DFT results

1. near-interface N dangling bond with three Ga back bonds for Si$_{3}$N$_{4}$ on polar-oriented GaN, 0.8 Å into the GaN from interface 2, the N face, (000-1), of GaN against Si3N4, total charge 0, reaction: N-H + H′2 → N-H′ + HH′: r²SCAN (remark: one path at one site in one model; an end point may not be fully relaxed; more than one step, with one saddle converged; the path dips below its start; not checked against measurements) forward activation energy 0.79 eV
2. O vacancy near the HfO$_{2}$/SiO$_{2}$/Si$_{0.75}$Ge$_{0.25}$(001) interface (Si$_{0.75}$Ge$_{0.25}$ strained to Si), 0.7 Å into the amorphous SiO2 from interface 1, the upper (001) face of Si0.75Ge0.25 against SiO2, total charge 0, reaction: Si-Si + H2 → Si-H + H-Si: HSE06 (remark: one path at one site in one model; the reactants have a lower arrangement; not checked against measurements) forward activation energy 1.19 eV, ΔE = E$_{final}$ − E$_{initial}$ -1.21 eV
3. Si(001)/Si$_{4}$O$_{5}$N$_{2}$ system, Si dangling bond (backed by three Si, a model of the Pb1 centre) near the interface, 1.0 Å into the Si from interface 2, total charge 0, reaction: Si-H + HF → Si-F + H2: RPBE (remark: one path at one site in one model; not checked against measurements) forward activation energy 1.21 eV, backward barrier 1.65 eV, ΔE = E$_{final}$ − E$_{initial}$ -0.44 eV
4. nitrogen vacancy near the Si$_{3}$N$_{4}$/Si(001) interface, 2.1 Å into the amorphous Si3N4 from interface 1, total charge +2, reaction: H in the N vacancy → the vacancy + H on a nearby anion: HSE06 (remark: one path at one site in one model; more than one step, with one saddle converged; not checked against measurements) forward activation energy 1.78 eV